Within r²SCAN+rVV10, In2SnTe [I-42d] is found to have a DOS-weighted average phonon frequency ωav of 107 cm^-1, a Debye temperature from the mean phonon frequency of 206 K, a largest gap in the vibrational density of states (VDOS) of 11 cm^-1, an E_ZPE of 20.0 meV atom⁻¹ and a specific isochoric heat capacity cv at T = 298 K of 0.204 J g⁻¹ K⁻¹.